DFT results

[HSE06 at r2SCAN's lattice] zinc-blende AlAs [F-43m], Be on Al's site next to a vacancy of As, charge +2, C3v symmetry: mean distance from Be to 3 As neighbours (for the defect's Be, 64-site cell, one k-point) = 2.211 Å
[r2SCAN meta-GGA] zinc-blende GaAs [F-43m], gallium-site beryllium neighboring antisite gallium on the arsenic sublattice, q = -1, C3v: mean distance from Be to 3 As neighbours (for the defect's Be, 64-site cell, one k-point) = 2.215 Å, net spin moment = 0 μB